Computed values

interstitial H in non-crystalline In-Si oxide of metal ratio In:Si = 14:1 / HISS (remark: a learned potential made the glass; not checked against measurements; leaves out levels buried in the valence band; some of its traps are shallow in r2SCAN, and may ionise in a larger cell) / standard deviation over sites of the filled Kohn-Sham defect level (charge -1, as a hydroxyl beside two trapped electrons) 0.48 eV
an O vacancy in amorphous In-Ga-Sn-Zn oxide (In:Ga:Sn:Zn = 2:1:1:2) / DD-PBE0 (remark: a learned potential made the glass; leaves out levels buried in the valence band; some of its traps are shallow in r2SCAN, and may ionise in a larger cell) / standard deviation over sites of the filled Kohn-Sham defect level (charge 0) 0.33 eV
interstitial H in amorphous In-Sn-Zn oxide (In:Sn:Zn = 4:1:1) / HISS (remark: a learned potential made the glass; not checked against measurements; leaves out levels buried in the valence band; some of its traps are shallow in r2SCAN, and may ionise in a larger cell) / standard deviation over sites of the filled Kohn-Sham defect level (charge -1, as a hydroxyl beside two trapped electrons) 0.57 eV